DFT results

Task: estimate the RPBE//rev-vdW-DF2 result for the surface reaction Zn(C2H5)2* → Zn(C2H5)* + C2H5* on Mo(110) precovered with 2.3 (Cp)/nm² (1.75 nm² cell) (remark: no saddle was found on the path; the clean surface's cell may differ in width).
Answer: energy of the proposed path's top less that on the clean surface, both relative to the gas 1.00 eV

Task: estimate the r²SCAN+rVV10//rev-vdW-DF2 result for SiH(CH3)3* → Si(CH3)3* + H* on Ru(0001) with 1.3 hfac ligands per nm² preadsorbed (1.59 nm² cell, hfac: hexafluoroacetylacetonate) (remark: the same calculation in rev-vdW-DF2 missed its lab check on clean surfaces' barriers; no saddle was found on the path; the clean surface's value is doubtful; the clean surface's cell may differ in width).
Answer: energy of the proposed path's top less that on the clean surface, both relative to the gas -1.01 eV

Task: estimate the optB88-vdW//rev-vdW-DF2 result for the reaction AlH3(N(CH3)3)* → AlH2(N(CH3)3)* + H* on Al-terminated γ-TiAl(110) precovered with 6.6 I per nm² (1.37 nm² cell) (remark: the same calculation in rev-vdW-DF2 missed its lab check on clean surfaces' barriers; the surface itself rearranges; the layer rearranges into a higher form than its reference, and a lower one may exist; may include a further rebuilding of the surface; no saddle was found on the path; it binds differently on the clean surface; the top lies below the separated reactants or products).
Answer: energy of the proposed path's top less that on the clean surface, both relative to the gas 0.73 eV

Task: estimate the optB88-vdW//rev-vdW-DF2 result for Cl transfer to the surface (SiCl4* → SiCl3* + Cl*) on the Si-terminated Mo3Si(110) slab with a preadsorbed F layer of 14.8 atoms nm⁻² (1.35 nm² cell) (remark: the same calculation in rev-vdW-DF2 missed its lab check on clean surfaces' barriers; the layer has a lower arrangement that the search missed; the barrier may be too high, as the path starts above the reactants' lowest state; the surface itself rearranges; the layer rearranges into a higher form than its reference, and a lower one may exist; may include a further rebuilding of the surface; no saddle was found on the path; the clean surface's value is doubtful).
Answer: energy of the proposed path's top less that on the clean surface, both relative to the gas 1.87 eV

Task: estimate the r²SCAN+rVV10//rev-vdW-DF2 result for the reaction SiH3CH3* → SiH2CH3* + H* on Si-terminated CoSi2(111) precovered with 6.3 CH2CHCH2 per nm² (1.12 nm² cell) (remark: the same calculation in rev-vdW-DF2 missed its lab check on clean surfaces' barriers; the surface itself rearranges; the search may have missed a lower arrangement of the layer; no saddle was found on the path; it binds differently on the clean surface).
Answer: energy of the proposed path's top less that on the clean surface, both relative to the gas 2.04 eV

Q: What does rev-vdW-DF2 give for the decomposition of surface-bound TaI5 to surface-bound TaI4 and I on Al-terminated Al3Ta(110) bearing an I precoverage of 5.7 per nm² (1.4 nm² cell) (remark: this method missed its lab check on clean surfaces' barriers; the layer rearranges into a higher form than its reference, and a lower one may exist; no saddle was found on the path; it binds differently on the clean surface)?
A: The energy of the proposed path's top less that on the clean surface, both relative to the gas is 2.46 eV.